Simulation summary

Ba₂AmSbO₆ [#148] was studied in DFT (r2SCAN), where its average volume per atom equals 15.7 Å3/atom.
Within DFT (r2SCAN), CaHf₄Rh₅ [#123] is found to have an imaginary dielectric function ε2 (interband only) at 0.5 eV of 98, an imaginary dielectric function ε2 (interband only) at 0.75 eV of 56, an imaginary dielectric function ε2 (interband only) at 1 eV of 27, an imaginary dielectric function ε2 (interband only) at 1.25 eV of 15, an imaginary dielectric function ε2 (interband only) at 1.5 eV of 14 and an imaginary dielectric function ε2 (interband only) at 2 eV of 9.9.
Within r2SCAN+rVV10, SrZn2Sb2 [Pnma] is found to have an electron occupation of the 3d subshell per zinc atom of 10, an occupied Zn 3d band center relative to the valence band maximum of -7.82 eV, an electron occupation of the 5s subshell per antimony atom of 1.8, an occupied Sb 5s band center relative to the valence band maximum of -9.66 eV, an electron occupation of the 5p subshell per antimony atom of 4.7 and an occupied Sb 5p band center relative to the valence band maximum of -2.78 eV.
Bi3GaS6 [Cmc21] was studied in r2SCAN+rVV10, where its mean Bader atomic volume of bismuth equals 21.9 Å³, its mean Bader atomic volume of gallium equals 13.0 Å³ and its mean Bader atomic volume of sulfur equals 27.6 Å³.
V6AuGe [Pm-3] was studied in DFT (r2SCAN), where its formation energy equals -0.24 eV per atom.
CsKTeF₆ [#143] was studied in DFT (r2SCAN), where its E(VB) − E(VB−1) equals 1.60 eV.
Sr₄SnRuO₈ [#123] was studied in DFT (r2SCAN), where its partial DOS of Sr 4d states at EF per eV and Sr atom equals 0.027, its partial DOS of Sn 5s states at EF per eV and Sn atom equals 0.00, its partial DOS of Sn 5p states at EF per eV and Sn atom equals 0.00, its partial DOS of Ru 4d states at EF per eV and Ru atom equals 1.63 and its partial DOS of O 2p states at EF per eV and O atom equals 0.093.
Within DFT (r2SCAN), Sr₄Zn₆F₁₉ [#197] is found to have an electron occupation of the 3d subshell per zinc atom of 10, a barycentre of the filled part of the Zn 3d band referenced to the Fermi energy of -8.89 eV, an electron occupation of the 2p subshell per fluorine atom of 5.8 and a barycentre of the filled part of the F 2p band referenced to the Fermi energy of -8.40 eV.
Within hybrid DFT (HSE06), InBi [Cmce] is found to have a calculated bandgap energy of 0.00 eV.
Cs₂CaSnCl₆ [#225] was studied in r2SCAN+rVV10, where its CBM effective mass equals 0.74 m_0.
Within r2SCAN+rVV10, Rb₂Tm₂NpSe₆ [#12] is found to have a total magnetization excluding 4f moments of 0.00 μB per formula unit.
Ba₃Ag₂Ga₄ [#12] was studied in DFT (r2SCAN), where its hyperbolic bandwidth equals 0.00 eV and its avg. Im ε_inter for λ from 800 to 2500 nm equals 31.
Within r2SCAN+rVV10 shifted to the HSE06 gap, C₁₈H₁₂Cl₂N₂O₄ [#2] is found to have a long-wavelength refractive index of 2.02, a high-frequency dielectric constant of 4.06, an index of refraction n for 589 nm light of 2.18, a double refraction at long wavelengths of 0.677, a birefringence Δn at 589 nm of 0.847 and a direct absorption onset at α = 1 μm⁻¹ of 1.93 eV.
Dy2OS2 [Pnma] was studied in DFT (r2SCAN), where its bulk-to-shear modulus ratio equals 2.16, its speed of sound (longitudinal) equals 4.55 km s⁻¹, its sound velocity vT (shear mode) equals 2.43 km s⁻¹, its Debye velocity equals 2.72 km s⁻¹, its Debye characteristic temperature equals 299 K and its minimum phonon thermal conductivity equals 0.71 W/m-K.
Within r2SCAN+rVV10 shifted to the HSE06 gap, NaLi₂CeBi₂ [#164] is found to have a n⊥c (λ = 589 nm) of 3.87 and a refractive index along the c axis at 589 nm of 3.67.
La4Cu3MoO12 [P21/m] was studied in r2SCAN shifted to the HSE06 gap, where its direct absorption onset at α = 1 μm⁻¹ equals 3.14 eV, its calculated E_onset − Eg equals 0.14 eV, its direct absorption onset at α = 10 μm⁻¹ equals 3.31 eV, its absorption coefficient at 589 nm from direct transitions equals 0.00 per μm and its ideal PCE at 0.5 μm absorber thickness (direct transitions only) equals 3.4 %.
Within DFT (r2SCAN), Sc₁₁Ru₄ [#225] is found to have a mean Bader atomic volume of scandium of 13.0 Å³ and a mean Bader atomic volume of ruthenium of 38.3 Å³.
Cs₂NaLuI₆ [#225] was studied in r2SCAN+rVV10, where its occupied I 5p band center relative to the valence band maximum equals -1.28 eV.
PdInGa₅ [#123] was studied in DFT (r2SCAN), where its real part of the dielectric constant at a wavelength of 633 nm equals -38 and its imaginary permittivity ε″ at 633 nm equals 23.
Within DFT (r2SCAN), CrMnFe2N [P4/mmm] is found to have a first-neighbor distance r(Fe–N) of 1.91 Å, a first-neighbor distance r(Cr–N) of 1.97 Å and a first-neighbor distance r(Cr–Mn) of 2.70 Å.
Within r2SCAN shifted to the HSE06 gap, NaSeO₂Cl [#11] is found to have a 589 nm refractive index along an indicatrix axis inclined at 35° to a of 1.80, an index of refraction at 589 nm for light polarized 21° from the c-axis of 2.03 and a refractive index along the b axis at 589 nm of 2.23.
Within DFT (r2SCAN), Ca2RhB10 [Pbam] is found to have a formation energy of -0.46 eV per atom.
LiTl₂CuS₂ [#72] was studied in r2SCAN+rVV10, where its main component Vzz of the EFG tensor at Cu equals -0.48 ×10²¹ V/m², its Cu quadrupolar asymmetry parameter ηQ equals 0.17, its Cu quadrupolar coupling constant CQ (absolute value) equals 2.56 MHz, its highest zero-field quadrupole resonance frequency of the Cu nuclei equals 1.29 MHz, its main component Vzz of the EFG tensor at S equals -4.30 ×10²¹ V/m² and its S quadrupolar asymmetry parameter ηQ equals 0.69.
Within DFT (r2SCAN), Ca₂Co₂Ga₃ [#12] is found to have a largest spin magnetic moment in an atom-centered sphere of 1.12 μ_B.